Calculated properties

Formula	Symmetry	Case	Functional	Remark	Result
β-Si3N4(0001) functionalized with OH at 6.0/nm² and NH at 6.0/nm²	-	band of the bend of NH bonded to two Si (mixed with the antisymmetric Si-N stretch of NH bonded to two Si; one mode per cell) at the reacting site after the step O-H* + SiMe3(NMe2) → O-SiMe3* + HNMe2, in-plane cell area of 1.5 nm²	rev-vdW-DF2	such values missed their lab check in r2SCAN+rVV10; the product may have lower forms	harmonic wavenumber 1155 cm⁻¹
shorted capacitor of wurtzite Al0.67Sc0.33N (0001) on Pt(111) and under W(110)	-	8 cation planes thick, ordered alloy with zigzag chains of the rarer cation, fcc Pt and bcc W strained to fit the film, abrupt single-domain model, polarized away from the top interface, planes counted from the interface that the polarization points away from	r2SCAN+rVV10	not checked against measurements; an electrode reconstructed	out-of-plane polar cation–anion displacement δz in cation plane 7 0.54 angstrom; out-of-plane polar cation–anion displacement δz in cation plane 8 0.59 angstrom
hydroxylated m-HfO2(-111) slab carrying 2.3 terminal OH, 2.3 bridging OH and 2.3 H2O per square nanometre	-	reaction O-H* + Hf(NMe2)4 → O-Hf(NMe2)3* + HNMe2 (first ligand exchange), in-plane supercell area of 1.31 nm²	r2SCAN+rVV10	-	highest occupied level of the slab relative to the vacuum level after the reaction and removal of any gaseous product -4.89 eV; lowest unoccupied energy level of the product slab with respect to vacuum, without any gaseous by-product -1.47 eV; Δμ⊥ per cell after the step vs. the surface before it (positive outward, any gas product removed) 0.23 e Å
amorphous In-Ga-Zn oxide (In:Ga:Zn = 1:4:1)	-	Ga atom (bonded to 4 O; 3.46 Å from the defect) at interstitial H (charge +1; as a hydroxyl; nearest metals Ga at 2.5 Å, Ga at 2.5 Å, Ga at 2.8 Å, Ga at 2.8 Å and In at 3.0 Å)	LAK on r2SCAN geometries	such values missed their lab check; a learned potential made the glass; the sign means little, as η is near 1	NQCC C_Q for Ga-71 14.4 MHz
Br-doped HfS2 (P3̅m1), 5.56% Br_S, 1.7×10²¹ cm⁻³	-	ordered uncharged dopants in a bulk layered crystal, r2SCAN+rVV10-optimized lattice of the undoped material, spin-orbit effects ignored	r2SCAN on r2SCAN+rVV10 geometries	the same calculation in HSE06 missed its lab check	c-axis optical effective mass of the undoped host at the same electron density in the rigid-band approximation 7.52 m0; optical effective mass for E ⊥ c (pure host, rigid bands, equal electron count) 0.497 m0
glassy CaMgSi2O6	-	reaction Ca-O + H2 → Ca-H + H-O of one molecule with one Ca-O bond, site: one bond selected for low TS energy, length: 2.31 Å, attacked Ca neighbours: 6 O, leaving O neighbours: 1 Si + 2 Ca, angles to the bond at O: 108°, 132°	PBE0-D3(BJ) on r2SCAN+rVV10 geometries	a learned potential made the glass; the attacked bond doesn't fully break	computed zone-centre energy gap of the cell at the reaction's saddle point 5.39 eV; computed cell bandgap at the Γ point after the reaction 5.36 eV
amorphous SiOₓ with x = 1.5 (modelled as Si44O66)	-	reaction Si-O + H2 → Si-H + H-O of one molecule with one Si-O bond, at one 1.6 Å bond picked as typical, with the attacked Si bonded to 4 O, and the leaving O to 2 Si at an angle of 156° to the bond	PBE0-D3(BJ) on r2SCAN+rVV10 geometries	the glass is a bond-switching model	computed gamma-point energy gap of the simulation cell before exposure to the molecule 4.58 eV; computed Γ-point band gap of the supercell in the pre-reaction complex 4.56 eV
adsorbate-free CoSi2(111) cut to expose an intact Si-Co-Si sandwich layer	-	Cl atom (bonded to W) of intact adsorbed WOCl4, surface coverage 0.91 nm⁻²	PBEsol ΔSCF on r2SCAN+rVV10 geometries	not checked against measurements; partly dissociated, with a bond stretched by over 18%; at best metastable, as a reacted form is lower; a charge-transfer final state, so the main line may lie higher	ΔBE(Cl 2p3/2) vs. Cl bonded to W in WOCl4(g) (adsorbate-free surface work function Φ added) -2.66 eV
gaseous GaCl2(NiPr2)	-	name: dichloro(diisopropylamido)gallium	G0W0@ωB97X-D3(BJ)//ωB97X-D3(BJ)	not checked against measurements	binding energy of the occupied level numbered 20 from the HOMO, degenerate sets counted once 23.3 eV; binding energy of the occupied level numbered 21 from the HOMO, degenerate sets counted once 24.4 eV; binding energy of the occupied level numbered 22 from the HOMO, degenerate sets counted once 25.0 eV; binding energy of the occupied level numbered 23 from the HOMO, degenerate sets counted once 25.0 eV; binding energy of the occupied level numbered 24 from the HOMO, degenerate sets counted once 26.9 eV; binding energy of the occupied level numbered 25 from the HOMO, degenerate sets counted once 27.2 eV
a-In–Ga–Zn–O with cation ratio In:Ga:Zn = 2:3:1	-	In atom (bonded to 5 O and 1 H; to 6 O without the defect; 2.44 Å from the defect) at interstitial H (charge -1; as H on metal; nearest metals Zn at 1.7 Å, Zn at 2.0 Å, In at 2.4 Å, In at 2.8 Å and Ga at 3.6 Å)	DFT-r2SCAN	not checked against measurements; a learned potential made the glass; usually not the lowest form at this charge; includes a lasting rearrangement of the glass; without the cell's charged background, about 0.2 eV higher per unit of positive charge; with the core hole its sign may differ	initial-state In 1s core-level shift (CLS) from the mean In binding energy in the defect-free film 0.28 eV; ΔEB(In 1s, initial state) with respect to the same site in the defect-free cell 0.25 eV
a-InGaZnO4 with interstitial O	-	-	DFT-HSE06	a learned potential made the glass; not checked against measurements; it may sooner change its charge at most sites; a lower hop is often missed	standard deviation over sites of the lowest single-hop barrier (charge 0, the O-O bond passes to another pair of O) 0.19 eV
second intermediate in the aqueous cleavage of the Si-N bond of Si(OSiH3)2(NH2)-NHSiH3 (a cluster model of silicon oxynitride) by H2PO4⁻	-	3 further explicit waters, etchant at 1 mol/L, associative path; at this point: adduct	B3LYP-D4/C-PCM	-	Si–N distance to the leaving group 1.957 angstrom
β-ZrF4 (100) surface	-	reaction Zr* + 4 F* + 3 Hdmae(g) → Zr vacancy + ZrF(dmae)3(g) + 3 HF(g) (dmae = 2-dimethylaminoethoxide) at a top Zr atom (originally bonded to 6 F), surface area of 1.54 nm² per cell	RPBE//r2SCAN+rVV10	r2SCAN+rVV10 missed its lab check on which materials etch	overall ΔE per removed atom 2.45 eV
NH2 adsorbed on GaN(10-10), with one F on each top Ga and one H on each top N	-	coverage 1.01 per nm², intact	r2SCAN+rVV10	-	q_ads (Bader, net) 0.03 e; vacuum-level change caused by the adsorbate -0.67 eV; absolute value of the Hirshfeld magnetic moment on the adsorbate 0.95 Bohr magnetons
silicon (Si)	Fd-3m, #227	Si-site Cr impurity at the 90-degree Shockley partial dislocation, Burgers vector 1/6⟨112⟩, line along ⟨110⟩, glide plane (111), core structure: glide set, with the double-period reconstruction, one defect per 15.4 Å of line	HSE06 on r2SCAN geometries	the same calculation in r2SCAN missed its lab check	defect–dislocation binding energy at midgap EF, q = -1 at the core and q = 0 in the bulk, positive for attraction 0.86 eV; binding energy to the dislocation in charge state 0 (positive = attractive) 0.59 eV; binding energy to the dislocation in charge state -1 (positive = attractive) 1.16 eV
acidic Ge–Si hydrolysis (cluster: Ge(SiH3)2(OH)-SiH3, model for: SiGe, etchant: aq. H3O⁺)	-	1 M etchant, +3 explicit H2O, direct reaction, no adduct formed	B3LYP-D4/C-PCM	this method missed its lab check; probably too high, as the hydronium must stay beside the bond; ωB97M-V's barriers for Ge and SiGe are far above those from measured etch rates	increase in Gibbs energy at 25 °C across the pair of points setting the barrier in ωB97M-V 181.3 kJ mol⁻¹
wurtzite AlN	P63mc	Li on Al's site next to Sc on Al's site, charge -1, spin 1/2, about Cs symmetry, nucleus: Al with 4 N at 1.88 to 1.91 Å, 2.92 Å from the atom with the most spin	DFT-HSE06	-	²⁷Al CQ 1.86 MHz; EFG asymmetry parameter η 0.83; spin-up minus spin-down electron count in the atom's Voronoi cell -0.002 electrons; integrated s spin density inside the atomic PAW sphere 0.001 electrons; local p-channel spin population (PAW-sphere projection) -0.001 electrons
gaseous NiMe2(tmeda)	-	name: dimethyl(tetramethylethylenediamine)nickel	ωB97X-D3(BJ)	-	vibrational zero-point energy 8.210 eV
non-crystalline In-Zn oxide of metal composition In:Zn = 1:2	-	Zn atom (with a share of the trapped electrons; neighbours O at 2.03, 2.09 and 2.11 Å; nearest metal Zn at 2.42 Å; 4.84 Å from the defect) at an O vacancy holding one H (charge -1; as H on metal; the missing O was bonded to 3 In and 2 Zn; nearest metals In at 1.8 Å, Zn at 2.1 Å, In at 2.3 Å, In at 2.8 Å and Zn at 2.9 Å)	DFT-r2SCAN	such values missed their lab check; a learned potential made the glass; it may ionize in a larger cell; metals trap two of the electrons, and in HSE06 such forms are almost never as stable as charge +1	⁶⁷Zn C_Q 16.2 MHz; EFG asymmetry parameter η 0.65
splitting of chemisorbed Mo(C6H6) into a molybdenum adatom and adsorbed C6H6 on Mo(321)	-	-	r2SCAN+rVV10//rev-vdW-DF2	the same calculation in rev-vdW-DF2 missed its lab check; an adsorbate's ring lies on the surface, and has nearly left its metal	forward activation barrier from the adsorbed reactant 0.52 eV
α-cristobalite SiO2(101) surface with 4.9 single silanol groups per nm²	-	band of the Si-O stretch of OH bonded to Si (mixed with the motion of the slab's own bonds; the lower in wavenumber of 2 such; one mode per cell) at the reacting site before the step O-HfCl3* + HCOOH → O-HfCl2(O2CH)* + HCl (earlier: HfCl4 binds at O-H and loses Cl as HCl), in-plane cell area of 1.6 nm²	r2SCAN+rVV10	not checked against measurements	IR band intensity per simulation cell (electric field along the surface normal) 38 km/mol
SiH2Cl2* → SiHCl2* + H* step on IrSi(011) with Si termination, axes b < a < c, and 19.1 Ir per nm² preadsorbed	-	in-plane cell area 1.57 nm²	harmonic transition-state theory on RPBE//rev-vdW-DF2	an adsorbed state may be short-lived; the saddle is mainly another motion than the bond's breaking	base-10 logarithm of the per-site reverse rate constant in s⁻¹ at 300 °C and unit coverages -5.6
NbFCl3 + F⁺ + 2e⁻ channel in the electron ionization of gas-phase NbF2Cl3	-	-	CCSD(T)//ωB97X-D3(BJ)	not checked against measurements; some of this molecule's thresholds have a large triples correction	Eth (thermochemical, 0 K) 22.11 eV
3C-silicon carbide	F-43m, #216	point defect Ag_Si, most favourable atomic arrangement for each defect charge	DD-r2SCAN	not checked against measurements	one third of the trace of the isotropic elastic dipole tensor, Tr(P)/3, in the 0 charge state (positive if the defect expands the lattice) 12.8 eV